r²SCAN+rVV10 predicts that InP(110) slab, initially bare, with H surface coverage of 1.4 atoms per square nanometre (1.47 nm^2 surface supercell) (remark: from a provisional projection) has an ICOHP(H-P), mean for added H bonded to 1 P of -6.31 eV and a mean hydrogen–phosphorus bond order (ICOBI) for added hydrogen bound to 1 P of 0.96.